DFT results

zincblende gallium(III) phosphide (F-43m), point defect Pt(Ga), charge +1, spin 1, about Cs symmetry, nucleus: P with 4 Ga at 2.35 to 2.36 Å, 5.96 Å from the atom with the most spin, mean of 2 alike; hybrid DFT (HSE06) (remark: the ground state is unsure; the isotropic part lacks core polarization); principal ³¹P hyperfine value (smallest in size) 9.23 MHz; principal ³¹P hyperfine value (middle in size) 9.69 MHz; principal ³¹P hyperfine value (largest in size) 31.6 MHz
4H-silicon carbide, (P(C) + Mg(Si)) complex, 4H polytype, charge +2, spin 3/2, on the quasi-cubic site of C and the quasi-cubic site of Si, about C3v symmetry, nucleus: P with 3 Si at 2.17 Å and 1 Mg at 2.39 Å, part of the defect, 3.18 Å from the atom with the most spin; hybrid DFT (HSE06) (remark: the isotropic part lacks core polarization); principal ³¹P hyperfine value (smallest in size) 109 MHz; principal ³¹P hyperfine value (middle in size) 109 MHz; principal ³¹P hyperfine value (largest in size) 188 MHz
zincblende indium(III) phosphide, (P(In) + P(In)) complex, charge +1, spin 1/2, about C1 symmetry, nucleus: P with 3 P at 2.24 to 2.27 Å, part of the defect, 5.02 Å from the atom with the most spin; hybrid DFT (HSE06) (remark: this charge is never the stable one; the isotropic part lacks core polarization); principal ³¹P hyperfine value (smallest in size) -8.11 MHz; principal ³¹P hyperfine value (middle in size) -11.4 MHz; principal ³¹P hyperfine value (largest in size) -12.2 MHz